Calculated properties

r2SCAN run on AuCu2PtZn4 (space group Pmm2) finished: imaginary part of the dielectric constant due to interband transitions at 0.5 eV = 87, imaginary part of the dielectric constant due to interband transitions at 0.75 eV = 55, imaginary part of the dielectric constant due to interband transitions at 1 eV = 34, imaginary part of the dielectric constant due to interband transitions at 1.25 eV = 20, imaginary part of the dielectric constant due to interband transitions at 1.5 eV = 11, imaginary part of the dielectric constant due to interband transitions at 2 eV = 7.2
r2SCAN run on C5Hf5Ti (space group C2/m) finished: Hf 5d orbital occupancy per atom = 2.8, Ti 3d orbital occupancy per atom = 2.6, mean energy of the filled titanium 3d states measured from the Fermi level = -2.84 eV, C 2p orbital occupancy per atom = 3.4, mean energy of the filled carbon 2p states measured from the Fermi level = -3.20 eV